PBEsol on r2SCAN+rVV10 geometries predicts that a polar o-phase (Pca21) Hf0.5Zr0.5O2 (011) film with 8 layers of metal ions and vacuum on both sides (polar axis c, Hf and Zr in alternate planes, with 3 HCl taken up on each face per 37 Å² cell) (remark: not checked against measurements; it may have no barrier to the lower form; some molecules are loosely bound and turn easily; sensitive to the arrangement of H; only metastable) has an electron potential energy in vacuum outside the positive polar surface minus that outside the negative one of -2.00 eV. PBEsol on r2SCAN+rVV10 geometries predicts that a free-standing (011) film of 8 cation layers cut from polar orthorhombic (Pca21) ZrO2 (polar axis c, at +1.5% biaxial strain, with 1 × (OH⁻ added on the positive face and H⁺ added on the negative face) per 39 Å² cell) (remark: not checked against measurements; sensitive to the arrangement of H) has an electron potential energy in vacuum outside the positive polar surface minus that outside the negative one of 1.23 eV. r2SCAN on r2SCAN+rVV10 geometries predicts that a free-standing (011) film of 6 cation layers cut from polar orthorhombic (Pca21) HfO2 (polar axis c, with 3 H2O taken up on each face and 1 × (H⁺ taken off on the positive face and H⁺ added on the negative face) per 37 Å² cell) (remark: not checked against measurements; some molecules are loosely bound and turn easily; sensitive to the arrangement of H) has an electron potential energy in vacuum outside the positive polar surface minus that outside the negative one of -0.21 eV.